When a single Mo adatom on Cu(111) with Pb in a quarter of its top layer is calculated with PBEsol (remark: the same calculation in r2SCAN+rVV10 missed its lab check on metal adatoms; the adatom is metastable, as it's lower once it enters or rearranges the surface; functionals disagree on its spin; the added element's arrangement is assumed), the atomic adsorption energy with respect to the isolated atom (negative means binding) is -3.486 eV.
We ran rev-vdW-DF2 on one Rh atom adsorbed on the (0001) face of Ru whose fcc hollows are saturated with H (remark: the same calculation in r2SCAN+rVV10 missed its lab check on metal adatoms) and found that its atomic adsorption energy with respect to the isolated atom (negative means binding) is -4.414 eV.
When an individual Mo ad-atom on Mo(110) whose topmost layer has one in four atoms replaced by In is calculated with RPBE (remark: the same calculation in r2SCAN+rVV10 missed its lab check on metal adatoms; the added element's arrangement is assumed), the atomic adsorption energy with respect to the isolated atom (negative means binding) is -4.427 eV.